DFT results

DFT-r2SCAN gives WRu in P-3m1 a crystallographic density Dx of 15.95 g/cm^3, a formation energy with respect to competing phases of 208 meV per atom, a cohesive energy of 6.96 eV/atom and a D(EF) of 0.73 per eV per atom.
DFT-r2SCAN gives CaMoO3 in Pnma a crystallographic density Dx of 5.16 g/cm^3, a formation energy with respect to competing phases of 35 meV per atom, a cohesive energy of 5.86 eV/atom and a D(EF) of 0.25 per eV per atom. In the lab, it shows a density of 5.171 g/cm³ (perovskite type, X-ray cell volume).
DFT-r2SCAN gives MoFe7As16 (molybdenum iron arsenide) in #10 a crystallographic density Dx of 7.35 g/cm^3, a formation energy with respect to competing phases of 39 meV per atom, a cohesive energy of 3.62 eV/atom and a D(EF) of 0.11 per eV per atom.
DFT-r2SCAN predicts that RbTaN2 in Pna21 has a crystallographic density Dx of 6.17 g/cm^3, a formation energy with respect to competing phases of -234 meV per atom and a cohesive energy of 5.68 eV/atom.
DFT-r2SCAN gives Ca3MgTe4 (calcium magnesium telluride) in #65 a crystallographic density Dx of 4.39 g/cm^3, a formation energy with respect to competing phases of 39 meV per atom and a cohesive energy of 3.80 eV/atom.
DFT-PBEsol gives Zr2Nb2C3As in P63/mmc a crystallographic density Dx of 7.46 g/cm^3, a formation energy with respect to competing phases of 38 meV per atom and a D(EF) of 0.50 per eV per atom.
DFT-r2SCAN predicts that Ge1 Na2 O3 in #12 has a crystallographic density Dx of 4.43 g/cm^3, a formation energy with respect to competing phases of 66 meV per atom and a cohesive energy of 4.31 eV/atom. Experimentally, Ge1 Na2 O3 (monoclinic) has a density of 3.31 g/cm³.
r2SCAN+rVV10 predicts that CsAlTaSi2N5 in P3m1 has a crystallographic density Dx of 3.74 g/cm^3, a formation energy with respect to competing phases of 81 meV per atom, a cohesive energy of 5.88 eV/atom and a D(EF) of 0.21 per eV per atom.
DFT-r2SCAN predicts that BaCaGe in Pnma has a crystallographic density Dx of 4.15 g/cm^3, a formation energy with respect to competing phases of -37 meV per atom and a cohesive energy of 3.38 eV/atom.
DFT-r2SCAN gives the Ra-Mg-Al compound Ra6Mg19Al4 in #216 a crystallographic density Dx of 3.73 g/cm^3 and a cohesive energy of 1.97 eV/atom.
rev-vdW-DF2 predicts that Cu2 I1 Se1 in #160 has a crystallographic density Dx of 5.82 g/cm^3, a formation energy with respect to competing phases of 27 meV per atom and a D(EF) of 0.56 per eV per atom.
DFT-r2SCAN gives Hf1 Ho2 Ir2 Re6 Sc1 in #156 a crystallographic density Dx of 16.23 g/cm^3, a formation energy with respect to competing phases of 60 meV per atom and a D(EF) of 0.49 per eV per atom.
DFT-r2SCAN gives MoNi20Zn2B6 (molybdenum nickel zinc boride) in #44 a crystallographic density Dx of 8.54 g/cm^3, a formation energy with respect to competing phases of 31 meV per atom, a cohesive energy of 5.01 eV/atom and a D(EF) of 0.69 per eV per atom.
DFT-r2SCAN gives Nd2 O12 Te3 in #15 a crystallographic density Dx of 5.98 g/cm^3 and a formation energy with respect to competing phases of 97 meV per atom.
r2SCAN+rVV10 gives F1 N1 Zn2 in #122 a crystallographic density Dx of 5.23 g/cm^3, a formation energy with respect to competing phases of 33 meV per atom and a cohesive energy of 3.27 eV/atom.
DFT-r2SCAN gives Ba4 Cu4 La2 O17 Ta2 in #123 a crystallographic density Dx of 7.48 g/cm^3, a formation energy with respect to competing phases of 8 meV per atom, a cohesive energy of 5.88 eV/atom and a D(EF) of 0.07 per eV per atom.